Simulation summary

Cu2Pt9Co [P4/mmm] by r2SCAN => states at the Fermi level per eV per atom of its element (Co 3d) 0.52, states at the Fermi level per eV per atom of its element (Pt 5d) 0.79, states at the Fermi level per eV per atom of its element (Cu 3d) 0.25
GaPd6Ge [I-42m] by r2SCAN => states at the Fermi level per eV per atom of its element (Pd 4d) 0.35, states at the Fermi level per eV per atom of its element (Ga 4s) 0.14, states at the Fermi level per eV per atom of its element (Ga 4p) 0.23, states at the Fermi level per eV per atom of its element (Ge 4s) 0.12, states at the Fermi level per eV per atom of its element (Ge 4p) 0.25
SrCa2Ga [Pnma] by r2SCAN => states at the Fermi level per eV per atom of its element (Sr 4d) 0.50, states at the Fermi level per eV per atom of its element (Ca 3d) 0.33, states at the Fermi level per eV per atom of its element (Ga 4s) 0.015, states at the Fermi level per eV per atom of its element (Ga 4p) 0.44
Al4GaAg3 [Pmn21] by r2SCAN => states at the Fermi level per eV per atom of its element (Ag 4d) 0.068, states at the Fermi level per eV per atom of its element (Ga 4s) 0.092, states at the Fermi level per eV per atom of its element (Ga 4p) 0.33, states at the Fermi level per eV per atom of its element (Al 3p) 0.32
Sc4ZrRh5 [P4/mmm] by r2SCAN => states at the Fermi level per eV per atom of its element (Sc 3d) 0.32, states at the Fermi level per eV per atom of its element (Zr 4d) 0.92, states at the Fermi level per eV per atom of its element (Rh 4d) 0.41
AuCuMgY [F-43m] by r2SCAN => states at the Fermi level per eV per atom of its element (Y 4d) 1.14, states at the Fermi level per eV per atom of its element (Cu 3d) 0.10, states at the Fermi level per eV per atom of its element (Au 5d) 0.074
In7Cu5Mg [Imm2] by r2SCAN => states at the Fermi level per eV per atom of its element (Cu 3d) 0.076, states at the Fermi level per eV per atom of its element (In 5s) 0.10, states at the Fermi level per eV per atom of its element (In 5p) 0.27
ZnAg2 [P-62m] by r2SCAN => states at the Fermi level per eV per atom of its element (Ag 4d) 0.036, states at the Fermi level per eV per atom of its element (Zn 3d) 0.004
Pb2CaAs2 [R-3m] by r²SCAN+rVV10 => states at the Fermi level per eV per atom of its element (Ca 3d) 0.002, states at the Fermi level per eV per atom of its element (Pb 6s) 0.005, states at the Fermi level per eV per atom of its element (Pb 6p) 0.017, states at the Fermi level per eV per atom of its element (As 4s) 0.003, states at the Fermi level per eV per atom of its element (As 4p) 0.014
Pt3Au7 [C2/m] by r2SCAN => states at the Fermi level per eV per atom of its element (Pt 5d) 0.55, states at the Fermi level per eV per atom of its element (Au 5d) 0.15
Ta3Be2B4 [C2/m] by r2SCAN => states at the Fermi level per eV per atom of its element (Ta 5d) 0.39, states at the Fermi level per eV per atom of its element (B 2p) 0.053
CrNpOSe2 [C2/m] by r2SCAN => states at the Fermi level per eV per atom of its element (Cr 3d) 0.13, states at the Fermi level per eV per atom of its element (Np 6d) 0.030, states at the Fermi level per eV per atom of its element (Np 5f) 0.86, states at the Fermi level per eV per atom of its element (O 2p) 0.059, states at the Fermi level per eV per atom of its element (Se 4p) 0.046
Pt5Mg2Sb [Pbam] by r2SCAN => states at the Fermi level per eV per atom of its element (Pt 5d) 0.38, states at the Fermi level per eV per atom of its element (Sb 5s) 0.14, states at the Fermi level per eV per atom of its element (Sb 5p) 0.32
Ag5Sr [P6/mmm] by r2SCAN => states at the Fermi level per eV per atom of its element (Sr 4d) 0.56, states at the Fermi level per eV per atom of its element (Ag 4d) 0.049
Ce8C4O3 [C2/m] by r2SCAN => states at the Fermi level per eV per atom of its element (Ce 5d) 0.41, states at the Fermi level per eV per atom of its element (Ce 4f) 1.31, states at the Fermi level per eV per atom of its element (C 2p) 0.077, states at the Fermi level per eV per atom of its element (O 2p) 0.020
Ga2ZrSc2 [P4/mbm] by r2SCAN => states at the Fermi level per eV per atom of its element (Sc 3d) 1.00, states at the Fermi level per eV per atom of its element (Zr 4d) 1.21, states at the Fermi level per eV per atom of its element (Ga 4s) 0.012, states at the Fermi level per eV per atom of its element (Ga 4p) 0.28
In3PtPu3Ge2 [P-62m] by r2SCAN => states at the Fermi level per eV per atom of its element (Ge 4p) 0.066
NbTa9SeS3 [P4mm] by r²SCAN+rVV10 => states at the Fermi level per eV per atom of its element (Ta 5d) 0.55, states at the Fermi level per eV per atom of its element (Nb 4d) 0.70, states at the Fermi level per eV per atom of its element (Se 4p) 0.10, states at the Fermi level per eV per atom of its element (S 3p) 0.093
Ir4RuMn [Pmmm] by r2SCAN => states at the Fermi level per eV per atom of its element (Mn 3d) 0.49, states at the Fermi level per eV per atom of its element (Ru 4d) 0.89, states at the Fermi level per eV per atom of its element (Ir 5d) 0.90
Pt5NiCr2 [Pbam] by r2SCAN => states at the Fermi level per eV per atom of its element (Cr 3d) 1.01, states at the Fermi level per eV per atom of its element (Ni 3d) 0.87, states at the Fermi level per eV per atom of its element (Pt 5d) 0.58
Au2MgSr2 [P4/mbm] by r2SCAN => states at the Fermi level per eV per atom of its element (Sr 4d) 0.65, states at the Fermi level per eV per atom of its element (Au 5d) 0.040
Hg2Rh2Ba3 [C2/m] by r2SCAN => states at the Fermi level per eV per atom of its element (Ba 5d) 0.70, states at the Fermi level per eV per atom of its element (Rh 4d) 0.85, states at the Fermi level per eV per atom of its element (Hg 5d) 0.010
Ag2SrSb2 [P4/nmm] by r²SCAN+rVV10 => states at the Fermi level per eV per atom of its element (Sr 4d) 0.15, states at the Fermi level per eV per atom of its element (Ag 4d) 0.070, states at the Fermi level per eV per atom of its element (Sb 5s) 0.032, states at the Fermi level per eV per atom of its element (Sb 5p) 0.42
Ga2Pt8Sb [C2/m] by r2SCAN => states at the Fermi level per eV per atom of its element (Pt 5d) 0.42, states at the Fermi level per eV per atom of its element (Ga 4s) 0.064, states at the Fermi level per eV per atom of its element (Ga 4p) 0.24, states at the Fermi level per eV per atom of its element (Sb 5s) 0.10, states at the Fermi level per eV per atom of its element (Sb 5p) 0.29
Ga3Pd2RuMg3 [P-62m] by r2SCAN => states at the Fermi level per eV per atom of its element (Ru 4d) 0.39, states at the Fermi level per eV per atom of its element (Pd 4d) 0.15, states at the Fermi level per eV per atom of its element (Ga 4s) 0.059, states at the Fermi level per eV per atom of its element (Ga 4p) 0.45
Ga5Ru6Sb [Immm] by r2SCAN => states at the Fermi level per eV per atom of its element (Ru 4d) 1.13, states at the Fermi level per eV per atom of its element (Ga 4s) 0.037, states at the Fermi level per eV per atom of its element (Ga 4p) 0.11, states at the Fermi level per eV per atom of its element (Sb 5s) 0.037, states at the Fermi level per eV per atom of its element (Sb 5p) 0.10
Al4Ag8Y [I4/mmm] by r2SCAN => states at the Fermi level per eV per atom of its element (Y 4d) 1.00, states at the Fermi level per eV per atom of its element (Ag 4d) 0.050, states at the Fermi level per eV per atom of its element (Al 3p) 0.33
RuMn2Ta3 [P4/mmm] by r2SCAN => states at the Fermi level per eV per atom of its element (Ta 5d) 0.35, states at the Fermi level per eV per atom of its element (Mn 3d) 0.29, states at the Fermi level per eV per atom of its element (Ru 4d) 0.30
GaPtHf4 [P4/mcc] by r2SCAN => states at the Fermi level per eV per atom of its element (Hf 5d) 1.21, states at the Fermi level per eV per atom of its element (Pt 5d) 0.19, states at the Fermi level per eV per atom of its element (Ga 4s) 0.029, states at the Fermi level per eV per atom of its element (Ga 4p) 0.37
Ru2Ti3Hf [P4/mmm] by r2SCAN => states at the Fermi level per eV per atom of its element (Hf 5d) 0.76, states at the Fermi level per eV per atom of its element (Ti 3d) 0.71, states at the Fermi level per eV per atom of its element (Ru 4d) 0.18
In3AuBa2 [Cm] by r2SCAN => states at the Fermi level per eV per atom of its element (Ba 5d) 0.70, states at the Fermi level per eV per atom of its element (Au 5d) 0.081, states at the Fermi level per eV per atom of its element (In 5s) 0.043, states at the Fermi level per eV per atom of its element (In 5p) 0.63
PtSr2Si3 [P6/mmm] by r2SCAN => states at the Fermi level per eV per atom of its element (Sr 4d) 0.37, states at the Fermi level per eV per atom of its element (Pt 5d) 0.23, states at the Fermi level per eV per atom of its element (Si 3p) 0.42